At the r2SCAN level, S on O's site in bixbyite In2O3 (Ia-3) (charge +2) (remark: such values missed their lab check) shows an O 1s E_B(defective) − E_B(pristine) in the initial-state picture for an atom 1.7 Å from the defect centre of 2.49 eV, an initial-state O 1s core-level binding energy shift relative to the pristine crystal, averaged over 2 atoms at 3.0 Å from the defect center (lower value of 2 inequivalent site types at that distance) of 0.60 eV, an O 1s BE(defective) − BE(pristine), initial state only, single atom, higher-valued of 2 kinds of site at 3.0 Å from the defect centre of 0.74 eV, an O 1s binding energy shift from the defect-free crystal in the initial-state approximation, for one atom 3.3 Å from the defect centre (lower value of 2 site types at this distance) of 1.00 eV, an O 1s BE(defective) − BE(pristine), initial state only, single atom, higher-valued of 2 kinds of site at 3.3 Å from the defect centre of 1.09 eV and an O 1s binding-energy shift from the defect-free crystal in the initial-state approximation (average of 2 atoms 3.4 Å from the defect center) of 0.78 eV. At the HSE06 level, zinc substituting for gallium in beta-gallium oxide (No. 12) (charge 0, spin 1/2, on the Ga site with 4 O at a mean 1.84 Å, about Cs symmetry, nucleus: O with 1 Zn at 2.02 Å and 2 Ga at 2.04 to 2.05 Å, with the most spin) shows a ¹⁷O Fermi contact term of -52.1 MHz, a uniaxial hyperfine constant b of the oxygen-17 nucleus (A∥ = a + 2b) of -129 MHz, a ¹⁷O quadrupole coupling constant of -13.7 MHz, an asymmetry parameter η of 0.02, a local spin population from Voronoi analysis of 0.873 electrons and a s-projected spin magnetization within the atom's PAW sphere of 0.013 electrons. According to RPBE, the Σ31 (7-32)[11-2] symmetric tilt grain boundary in CsCl-type RuAl (remark: not checked against measurements) has a work of separation, W_sep of 3.20 J/m². At the r2SCAN on HSE06 geometries level, chromium substituting for silicon in 4H-silicon carbide (No. 186) (4H polytype, charge -1, spin 3/2, on the quasi-cubic site of Si, about Cs symmetry, nucleus: Si with 4 C at 1.86 to 1.90 Å, 3.05 Å from the atom with the most spin, mean of 2 alike) shows a local spin population from Voronoi analysis of 0.007 electrons. According to B2GP-PLYP-D3(BJ)//ωB97X-D3(BJ), gaseous RhH(PF3)3 (name: hydridotris(trifluorophosphine)rhodium) (remark: not checked against measurements) has a vertical ionisation energy (VIE) of 9.14 eV, an adiabatic ionisation energy of 8.63 eV, a vertical electron affinity of 1.08 eV, an EA (adiabatic) of 2.06 eV and a VDE of the anion of 3.17 eV. According to r2SCAN, the 33.3° [111] asymmetric tilt grain boundary (-1 7 -6)/(-2 3 -1) in fcc Cu has an excess volume per unit area of 0.20 angstrom and a minimum Cu-Cu distance of 2.30 angstrom. At the PBE0-D3(BJ)//ωB97X-D3(BJ) level, the gas-phase protolysis Ni(CH2CHCH2)Cp + HI → NiCpI + CH3CHCH2 (remark: the same calculation in ωB97M-V missed its lab check on transition metals' reaction enthalpies) shows an enthalpy of reaction at 298 K of -98.4 kJ/mol. At the r2SCAN+rVV10 with HSE06 band edges level, carbon in an interstitial position in 2H-molybdenum ditelluride (No. 194) (remark: a lower state may be missing) shows a highest stable charge state of 2 e and a lowest stable charge state q of 0.00 e. According to one-shot HSE06 on r2SCAN+rVV10 orbitals and geometries, a substrate-free ZrO2 film 6 cation layers thick, cut parallel to the (101) plane of the tetragonal P42/nmc crystal (indexed on a 3.6 × 3.6 × 5.2 Å cell, bare, doped with 1 Ti for Zr per 45 Å² cell, dopants in the second cation layer) (remark: not checked against measurements) has a dopant formation energy with rutile TiO2 as source and monoclinic ZrO2 as sink of 0.148 eV per Ti. At the LAK on r2SCAN geometries level, an In atom (neighbours O at 2.07, 2.11, 2.13, 2.16 and 2.39 Å; H at 2.43 Å; nearest metal Zn at 2.99 Å; 2.43 Å from the defect) at interstitial H (charge 0; as H on metal; nearest metals Zn at 1.7 Å, In at 2.1 Å, In at 2.4 Å, In at 3.0 Å and In at 3.3 Å) in amorphous In-Zn oxide (In:Zn = 1:1) (remark: a learned potential made the glass; the structure isn't a minimum in HSE06; the isotropic part lacks core polarization; this form is never the stable one in HSE06) shows a ¹¹⁵In Fermi contact hyperfine coupling of -69.7 MHz, a smallest-magnitude eigenvalue of the In-115 hyperfine matrix of -67.2 MHz, a second-strongest principal hyperfine coupling to the indium-115 nucleus of -68.6 MHz and a principal ¹¹⁵In hyperfine coupling constant of greatest magnitude of -73.4 MHz. At the ωB97M-V//r2SCAN+rVV10 level, the etch step (*O)3SiF + HF(g) + H2O(g) → (*O)2SiF2 + *OH + H2O(g) (HF breaking the Si-O back bond, with H2O as the proton's relay) on α-cristobalite SiO2(101) with 4.9 single silanols per nm² (1.63 nm² cell) (remark: r2SCAN+rVV10 missed its lab check on barriers; a better way to the gas may need less; a lower path may exist) shows a max_(i<j) (E_j − E_i) along the reaction path, including desorption of 1.37 eV. According to ωB97X-D3(BJ), gaseous ZrF4(CO)⁺ (doublet, in loosely held pieces, cation of: carbonyltetrafluorozirconium) (remark: DFT may falsely share the charge between the ion's pieces) has a Zr-F distance (min.) of 1.857 angstrom and a Zr–C interatomic distance of 3.634 angstrom. At the r2SCAN+rVV10 level, InMe3 adsorbed on bare monoclinic HfO2(001) (coverage 0.95 per nm², intact) (remark: the surface is metastable, as it has a lower form) shows a minimum C-Hf distance between adsorbate C and surface Hf of 2.38 angstrom, a minimum In-O distance between adsorbate In and surface O of 2.14 angstrom, a maximum adsorption-induced In–C bond length change of 0.307 angstrom and a maximum adsorption-induced C–H bond length change of 0.014 angstrom. According to DD-PBE0 on HSE06 geometries, antimony substituting for aluminum in α-alumina (charge +1, spin 1/2, about C3 symmetry, nucleus: Al with 6 O at 1.81 to 1.98 Å, 2.93 Å from the atom with the most spin, mean of 3 alike) (remark: this charge is never the stable one) has an e²qQ/h of ²⁷Al of -3.70 MHz and a local spin population from Voronoi analysis of -0.001 electrons. According to r2SCAN, Ga-doped wurtzite Al0.75Sc0.25N with Ga on 8.33% of cation sites ((0001) film at +1% biaxial strain, one quasi-random Al32Sc12Ga4N48 cell, lowest unconstrained path found for polarization reversal in 48 formula units) (remark: not checked against measurements) has an activation barrier for ferroelectric switching of 68.9 meV per formula unit. At the r2SCAN with semicore states level, a Ga atom (bonded to 4 O at 1.83 to 1.85 Å) in amorphous indium gallium zinc oxide with an atomic ratio of In:Ga:Zn = 1:2:1 (defect-free, quenched sample 1) (remark: such values missed their lab check; a learned potential made the glass) shows a ⁷¹Ga QCC (C_Q) of 11.9 MHz. At the PBE0-D3(BJ)//ωB97X-D3(BJ) level, gaseous CH2OH (name: hydroxymethyl radical) shows an adiabatic ionisation energy of 7.65 eV. According to r2SCAN, a Ga atom (bonded to 4 O; 2.79 Å from the defect) at an O vacancy holding two H (charge 0; as two H on metals; the missing O was bonded to 3 In and 1 Zn; nearest metals Zn at 1.9 Å, In at 2.2 Å, In at 2.2 Å, In at 2.3 Å and Ga at 3.1 Å) in amorphous InGaZnO4 (cooled at 3 K/ps) (remark: not checked against measurements; a learned potential made the glass; with the core hole its sign may differ) has an initial-state Ga 1s core-level binding energy shift relative to the Ga average in the defect-free film of -0.25 eV and an initial-state chemical shift of the Ga 1s XPS binding energy from the same atom's defect-free value of 0.19 eV. According to r2SCAN, an In atom (bonded to 6 O; 3.86 Å from the defect) at an O vacancy holding one H (charge +1; as H on metal; the missing O was bonded to 2 In and 1 Ga; nearest metals In at 1.9 Å, In at 2.1 Å, Ga at 2.6 Å, Ga at 3.1 Å and Ga at 3.3 Å) in a-In-Ga-O (cation ratio In:Ga = 2:1) (remark: not checked against measurements; a learned potential made the glass; without the cell's charged background, about 0.2 eV higher per unit of positive charge; with the core hole its sign may differ) has an initial-state In 1s core-level binding energy shift relative to the In average in the defect-free film of -0.38 eV and an initial-state chemical shift of the In 1s XPS binding energy from the same atom's defect-free value of -0.01 eV. According to RPBE//r2SCAN+rVV10, the etch reaction SnF4(s) + NH3(g) → SnF4(NH3)(g) of solid SnF4 (I4/mmm) (remark: only r2SCAN+rVV10 has a lab check's verdict) has an overall ΔE per removed atom of -0.63 eV. At the optB88-vdW//rev-vdW-DF2 level, the reaction Rh(Me-amd)(CO)2* → Rh(CH3NC(CH3)NCH2)(CO)2* + H* on Al/Rh-terminated RhAl(110) (Me-amd: N,N'-dimethylacetamidinate) (remark: the same calculation in rev-vdW-DF2 missed its lab check) shows an activation barrier relative to the adsorbed reactant of 0.97 eV and a transition-state energy relative to the gas-phase reactant of -2.08 eV. At the HSE06 on r2SCAN+rVV10 geometries level, polar orthorhombic (Pca21) ZrO2 with Ge on 3.12% of the cation sites (stress-free, one quasi-random Zr31GeO64 cell, lowest unconstrained path found for polarization reversal in 32 formula units) shows a calculated electronic band gap (at the transition state) of 5.71 eV. According to RPBE//rev-vdW-DF2, the reaction Ni(CO)* → Ni* + CO* on Al/Ni-terminated NiAl(110) (remark: this method puts whole depositions too far uphill) has a ΔE_rxn (species adsorbed separately) of 0.55 eV. At the B2GP-PLYP-D3(BJ)//ωB97X-D3(BJ) level, the gas-phase dissociative electron attachment e⁻ + TiF4(NCMe) → TiF4⁻ + MeCN (NCMe: acetonitrile) (remark: not checked against measurements) shows a thermochemical threshold E_th(0 K) of -1.08 eV.